sinoite (Si₂N₂O), vacant N site complexed with a H interstitial defect (Va_N–Hᵢ), charge +1, spin 1/2, about C1 symmetry, nucleus: O with 2 Si at 1.60 to 1.66 Å, 1.6 Å from the atom with the most spin; HSE06 (remark: this charge is never the stable one); p contribution to the site's PAW-sphere spin magnetisation: 0.020 electrons
TiN(111), with a full layer of O in the places of the next N, and H on one O in three, Cl atom (bonded to Ti; one of 4 alike) of intact adsorbed TiCl4, coverage 1.08 per nm²; r2SCAN on r2SCAN+rVV10 geometries (remark: an idealized termination); ground-state partial charge on Cl from Bader analysis: -0.53 e; final-state partial charge on Cl from Bader analysis, including the charge of the core hole: 0.04 e; increase in the adsorbate's Bader electron population with the core hole (an overestimate of the charge transfer): 0.68; range of initial-state Cl 2p3/2 core-level shifts among like atoms (max − min): 0.14 eV
gas-phase ligand-exchange reaction CrO₂Cl₂ + BH₃ → CrH(O)₂Cl + BH₂Cl; r2SCAN-D4//ωB97X-D3(BJ) (remark: not checked against measurements; a species has a lower, rearranged form); 298 K reaction enthalpy: 6.6 kJ/mol
a-TiO₂ (4.1 OH/nm²), reaction O-H* + MoO2Cl2 → O-MoO2Cl* + HCl at a full inhibitor layer of aniline (bound by aniline + OH* → C6H6N* + H2O; 2.7 per nm²), less one molecule per cell,, 1.46 nm² supercell; rev-vdW-DF2//r2SCAN+rVV10 (remark: not checked against measurements; one patch of a glass that a learned potential made); saddle-point energy relative to the isolated reactants: -0.27 eV; activation energy E_a referenced to the adsorbed state: 0.93 eV; ΔE_TS, inhibited minus uninhibited surface, each at its best site: 0.35 eV; final-state energy with products adsorbed, relative to reactants at infinite separation: -0.82 eV; reaction energy to the fully separated products, referenced to the separated reactants: -0.37 eV
a free-standing (011) film of 8 cation layers cut from polar orthorhombic (Pca21) ZrO2, polar axis c, with 3 × (O replaced by 2 F) on each face per 38 Å² cell; r2SCAN+rVV10 (remark: not checked against measurements); effective coordination number in cation layer 1, counted from the positively polarized surface: 5.7; effective coordination number in cation layer 2, counted from the positively polarized surface: 6.9; effective coordination number in cation layer 3, counted from the positively polarized surface: 6.2; effective coordination number in cation layer 4, counted from the positively polarized surface: 6.3; effective coordination number in cation layer 5, counted from the positively polarized surface: 6.4; effective coordination number in cation layer 6, counted from the positively polarized surface: 6.3
AlN (aluminum nitride), Ag at the Al position (Ag_Al), most favourable atomic arrangement for each defect charge; HSE06 (remark: not checked against measurements); formation energy change ΔE_form of the defect in charge state 0 for a -1.5% hydrostatic change in cell volume: 174 meV; formation energy change ΔE_form of the defect in charge state 0 for a +1.5% hydrostatic change in cell volume: -171 meV; formation energy at +2% (001) biaxial strain relative to the unstrained crystal, q = 0: -396 meV; formation energy at -1% strain under [100] uniaxial stress relative to the unstrained crystal, charge state 0, energetically most favourable orientation: 29 meV; formation energy at +1% strain under [100] uniaxial stress relative to the unstrained crystal, charge state 0, energetically most favourable orientation: -114 meV
amorphous indium gallium oxide with an atomic In:Ga ratio of 3:1, O atom (bonded to 3 In and 1 Ga; 3.23 Å from the defect) at interstitial H (charge -1; as a hydroxyl; nearest metals In at 2.6 Å, In at 2.6 Å, In at 2.7 Å, Ga at 2.8 Å and Ga at 2.9 Å); LAK on r2SCAN geometries (remark: such values missed their lab check; a learned potential made the glass; it may ionize in a larger cell; metals trap two of the electrons, and in HSE06 such forms are almost never as stable as charge +1); ¹⁷O C_Q: 3.55 MHz
hcp Mg (space group P63/mmc), r2SCAN structure; r2SCAN + Boltzmann transport with a constant mean free path (remark: not checked against measurements); [ρ(B) − ρ(0)]/ρ(0) (orbital, B ⊥ J, mean of three axes, Bλ = 100 T nm): 3.0 %; [ρ(B) − ρ(0)]/ρ(0) (orbital, B ⊥ J, mean of three axes, Bλ = 1000 T nm): 69 %; orbital Δρ_∥/ρ_0 averaged over three axes at Bℓ = 100 T·nm: 1.2 %; orbital Δρ_∥/ρ_0 averaged over three axes at Bℓ = 1000 T·nm: 27 %
W(CO)₆ on the 2×1 reconstructed Ge(100) surface terminated by one Cl per dimer atom, associative (non-dissociative) adsorption at 0.78 nm⁻²; rev-vdW-DF2//r2SCAN+rVV10 (remark: not checked against measurements); E_slab+ads − E_slab − E_ads,free: -0.32 eV
gas-phase electron-impact dissociative ionization GeCl₂(NH₂) + e⁻ → NH₂⁺ + GeCl₂ + 2e⁻; ωB97M-V//ωB97X-D3(BJ) (remark: not checked against measurements); thermochemical onset at 0 K: 12.68 eV
amorphous-phase InGaZnO₄, Zn atom (neighbours O at 1.88, 1.88 and 1.89 Å; nearest metal Zn at 3.07 Å; 2.21 Å from the defect) at an O vacancy (charge +2; the missing O was bonded to 2 In and 2 Zn; nearest metals Zn at 2.2 Å, In at 2.3 Å, In at 2.4 Å, Zn at 2.5 Å and Zn at 3.4 Å); LAK ΔSCF on r2SCAN geometries (remark: not checked against measurements; a learned potential made the glass; without the cell's charged background, about 0.2 eV higher per unit of positive charge); ΔBE(Zn 2p) relative to the Zn mean in the defect-free film: 0.45 eV
ScGe₂ (scandium germanide) (space group No. 63), crystal structure from r2SCAN, cell edges c, a, b in order of increasing length; r2SCAN + spin-orbit coupling + Boltzmann transport with a constant mean free path (remark: the same calculation in r2SCAN missed its lab check; so anisotropic that a polycrystal's value can lie far from the mean); effective carrier density derived from the magnitude of the averaged Hall coefficient at 295 K: 3.14 ×10²² cm⁻³; Hall mobility at 295 K divided by the mean free path in nm: 1.54 cm2/V·s
gas-phase oxidative addition NbCp(CO)3 + HCl → NbHCpCl(CO)3; ωB97X-D3(BJ); ΔS of reaction at 1 bar and 298 K: -147.5 J/(mol K); ZPE contribution to the enthalpy of reaction: 6.2 kJ/mol
the reaction CpH* → (Cp)* + H* on Ni(111); optB88-vdW//rev-vdW-DF2 (remark: the same calculation in rev-vdW-DF2 missed its lab check); transition-state energy relative to the adsorbed reactant: 0.37 eV; TS energy vs. gas-phase reactant: -1.26 eV
gaseous PdS, name: palladium monosulfide; PBE0-D3(BJ)//ωB97X-D3(BJ) (remark: not checked against measurements); vertical IP: 8.51 eV; IP_ad: 8.50 eV; EA (vertical): 1.83 eV; EA (adiabatic): 1.85 eV; vertical photodetachment energy of the anion: 1.87 eV
monoclinic HfO₂ (space group No. 14), Os at the Hf position (Os_Hf), total magnetic moment 1 μB for q = +3 and 2 μB for q = +2; r2SCAN (remark: the host also self-traps holes; from an extrapolated curve; such barriers missed their lab check, and real ones can be far lower); Marcus barrier for hole capture in charge state +2: 0.17 eV